r²SCAN run on trigonal BaGeMoO6 [P312] finished: bulk modulus B_0 = 102 GPa
r²SCAN run on orthorhombic RbSr2F6 [Fmmm] finished: electric field gradient V_zz at Rb = -6.99 ×10²¹ V/m², (V_xx − V_yy)/V_zz at the Rb site = 0.31, Rb quadrupolar coupling magnitude = 22.6 MHz, highest NQR transition frequency for Rb = 11.5 MHz, electric field gradient V_zz at Sr = 2.21 ×10²¹ V/m², (V_xx − V_yy)/V_zz at the Sr site = 0.97